Computed values

Compound & Symmetry & Functional & Remark & Excess enthalpy over a mechanical mixture of C2/m Ba2Cu2O3 and C2/m Sr2Cu2O3 [meV per atom] \\
\hline
Ba3SrCu4O6 & P1 & r²SCANh & doubtful: it includes the strain energy of another functional's geometry & 3.808 \\